Simulation summary

- atomic N adsorbed on Ru/Si-terminated CsCl-type RuSi(110) precovered with 14.4 Si per nm², 0.97 nm² cell: RPBE//rev-vdW-DF2 (remark: the same calculation in rev-vdW-DF2 missed its lab check on clean surfaces; the surface itself rearranges) formation energy (against NH3(g) and H2(g)) 0.12 eV, change in adsorption energy from the clean surface (positive if weaker) -1.12 eV
- atomic H adsorbed on Ni/Si-terminated NiSi(111) precovered with 1.9 Me-amd per nm², 1.54 nm² cell, Me-amd: N,N'-dimethylacetamidinate: rev-vdW-DF2 (remark: this method missed its lab check on clean surfaces; the search may have missed a lower arrangement of the layer) formation energy (against H2(g)) -0.55 eV
- substitutional Zn on an Hf site near the amorphous HfO2/amorphous InGa3Zn2O8 interface, 1.0 Å into the amorphous HfO2 from interface 1, at a site bonded to 5 O, Fermi level at the VBM of amorphous InGa3Zn2O8, against hcp Zn and hcp Hf: HSE06 (remark: one site in one model; not converged with the cell's size; a hybrid's energy for a metal is a doubtful reference; not checked against measurements) formation energy (charge -2) 12.47 eV
- an O vacancy near the interface of amorphous ZrO2 on amorphous SiO2, 0.6 Å into the amorphous ZrO2 from interface 2, at a site bonded to 1 Si + 2 Zr, Fermi level at the VBM of amorphous ZrO2, against O2 molecules: r2SCAN (remark: one site in one model; includes a wider rearrangement of the stack; not checked against measurements) formation energy (charge 0) 6.33 eV, formation energy (charge -2) 14.41 eV
- cyclo[CCHCHCHCHCH] adsorbed on Si-terminated Mo5Si3(110): rev-vdW-DF2 (remark: this method missed its lab check) formation energy (against CH4(g) and H2(g)) 6.07 eV
- interstitial H near the interface of nitrided SiO2 on Si(110), 0.5 Å into the amorphous SiO2 from interface 1, bonded to 1 N at charge +1, bonded to 1 Si at charge -1, Fermi level at the VBM of Si, against H2 molecules: HSE06 (remark: one site in one model; the H stays a proton, with its electrons on the stack's own atoms; not checked against measurements) formation energy (charge 0) 1.20 eV
- SiH2Cl on Co/Si-terminated CoSi(100) with preadsorbed acac (2.6 nm⁻²), 1.56 nm² cell, acac: acetylacetonate: RPBE//rev-vdW-DF2 (remark: the same calculation in rev-vdW-DF2 missed its lab check on clean surfaces) formation energy (against SiH4(g), HCl(g) and H2(g)) -0.80 eV
- SiHOC(CH3)(CHC(CH3)(O))(ads) on Rh(100): optB88-vdW//rev-vdW-DF2 (remark: the same calculation in rev-vdW-DF2 missed its lab check; some starts fell apart, so it may be short-lived) formation energy (against CH4(g), H2O(g), SiH4(g) and H2(g)) 1.55 eV
- CHOH adsorbed on Mo(321) precovered with 10.8 F per nm², 1.11 nm² cell: RPBE//rev-vdW-DF2 (remark: the same calculation in rev-vdW-DF2 missed its lab check on clean surfaces) formation energy (against CH4(g), H2O(g) and H2(g)) 2.88 eV, change in adsorption energy from the clean surface (positive if weaker) 1.15 eV
- cyclo[CCCH2CHCCCHCH] adsorbed on Ir(100): r²SCAN+rVV10//rev-vdW-DF2 (remark: the same calculation in rev-vdW-DF2 missed its lab check) formation energy (against CH4(g) and H2(g)) 8.19 eV
- interstitial H near the interface of SiO2 on 4H-SiC(1-100), 1.8 Å into the amorphous SiO2 from interface 2, bonded to 1 O at charge +1, bonded to 1 C at charge -1, Fermi level at the VBM of 4H-SiC, against H2 molecules: HSE06 (remark: one site in one model; not converged with the cell's size; its depth differs with its charge; not checked against measurements) formation energy (charge -1) 0.93 eV
- P on In's site near the interface of pseudomorphic In0.5Ga0.5As on InP(001), 1.0 Å into the InP from interface 1, at a site bonded to 2 As + 2 P, Fermi level at the VBM of In0.5Ga0.5As, against black P and tetragonal In: r2SCAN (remark: one site in one model; not checked against measurements) formation energy (charge +2) 2.13 eV, formation energy (charge +1) 2.31 eV, formation energy (charge 0) 2.69 eV, formation energy (charge -1) 3.61 eV
- Cl dopant at the O site of amorphous Ga-Zn-O with cation ratio Ga:Zn = 1:1, at an O site originally bonded to Ga at 1.85 Å, Ga at 1.89 Å, Zn at 1.97 Å, Fermi level at the conduction band minimum, against ½Cl2 and ½O2: DD-PBE0 (remark: a learned potential made the glass; not checked against measurements; one site in one model; includes a lasting rearrangement of the glass) formation energy (charge -1) 2.53 eV
- AlH(CH3) on the Al-terminated (110) surface of Al3Ti precovered with 17.9 Ti/nm², 1.4 nm² cell: r²SCAN+rVV10//rev-vdW-DF2 (remark: the same calculation in rev-vdW-DF2 missed its lab check on clean surfaces; the program warned about an electronic state) formation energy (against Al(s) and CH4(g)) -2.40 eV, change in adsorption energy from the clean surface (positive if weaker) -2.19 eV
- oxygen vacancy (V_O) in the vicinity of the Al2O3/In0.5Ga0.5As(110) interface, 2.5 Å into the amorphous Al2O3 from interface 2, the lower (110) face of In0.5Ga0.5As against Al2O3, at a site bonded to 3 Al, Fermi level at the VBM of In0.5Ga0.5As, against O2 molecules: r2SCAN (remark: one site in one model; not converged with the cell's size; not checked against measurements) formation energy (charge +1) 6.35 eV, formation energy (charge 0) 5.59 eV
- Rh(CH2CHCH2) adsorbed on Si-terminated RhSi(011) (MnP type, axes b < a < c) carrying 15.2 preadsorbed Si per nm², 1.58 nm² cell: RPBE//rev-vdW-DF2 (remark: the same calculation in rev-vdW-DF2 missed its lab check on clean surfaces) formation energy (against Rh(s), CH4(g) and H2(g)) 2.28 eV, change in adsorption energy from the clean surface (positive if weaker) -0.54 eV
- N(CH3)2 adsorbed on Al-terminated γ-TiAl(110) precovered with 17.5 Al per nm², 1.37 nm² cell: r²SCAN+rVV10//rev-vdW-DF2 (remark: the same calculation in rev-vdW-DF2 missed its lab check on clean surfaces; the slab's lower magnetic state isn't used) formation energy (against CH4(g), NH3(g) and H2(g)) 0.61 eV, change in adsorption energy from the clean surface (positive if weaker) -0.54 eV
- interstitial O in amorphous In-Ga-Zn-O with an In:Ga:Zn atomic ratio of 2:1:2, at a site where it rests at charge 0 as a peroxide ion, with O bonded to Zn at 2.10 Å, In at 2.20 Å, In at 2.23 Å, and O bonded to In at 2.30 Å, In at 2.41 Å, In at 2.44 Å, Fermi level at the conduction band minimum, against ½O2: HSE06 (remark: a learned potential made the glass; not checked against measurements, and a related check on crystals missed; one site in one model) formation energy (charge 0) 1.00 eV, formation energy (charge -2) -0.83 eV
- Ti(CH2)(CH3)Cp2 adsorbed on Si/Ti-terminated Ti5Si3(0001): optB88-vdW//rev-vdW-DF2 (remark: the same calculation in rev-vdW-DF2 missed its lab check; a bond is so stretched that an adsorbate may be little more than its pieces; the program warned about an electronic state; an adsorbate's ring lies on the surface, and has nearly left its metal) formation energy (against Ti(s), CH4(g) and H2(g)) 9.13 eV
- CH3N(CH)CH3 adsorbed on Al/Cu-terminated θ-CuAl2(101): optB88-vdW//rev-vdW-DF2 (remark: the same calculation in rev-vdW-DF2 missed its lab check) formation energy (against CH4(g), NH3(g) and H2(g)) 2.90 eV
- AlHCp adsorbed on Al-terminated Ni2Al3(10-11): rev-vdW-DF2 (remark: this method missed its lab check) formation energy (against Al(s), CH4(g) and H2(g)) 4.63 eV
- interstitial Cl in amorphous In-Ga-Zn oxide (In:Ga:Zn = 4:1:1), at a site where it rests at charge -1 as a chloride ion, with Cl bonded to In at 2.60 Å, In at 2.77 Å, In at 2.85 Å, In at 2.87 Å, Fermi level at the conduction band minimum, against ½Cl2: HISS (remark: a learned potential made the glass; not checked against measurements; one site in one model) formation energy (charge -1) -0.68 eV
- Al(CH3)2 on Al/Ni-terminated NiAl(110) with 22.4 preadsorbed Ni atoms per nm², 0.94 nm² cell: rev-vdW-DF2 (remark: this method missed its lab check on clean surfaces; an adsorbed state may be short-lived) formation energy (against Al(s), CH4(g) and H2(g)) -0.60 eV, change in adsorption energy from the clean surface (positive if weaker) -0.82 eV
- missing Si atom close to the HfO2/Si(001) heterointerface, 1.7 Å into the Si from interface 1, the upper (001) face of Si against HfO2, at a site bonded to 4 Si, Fermi level at the VBM of Si, against Si: HISS (remark: one site in one model; the defect moves or rebonds away from this site; includes a wider rearrangement of the stack; not converged with the cell's size; not checked against measurements) formation energy (charge 0) 2.69 eV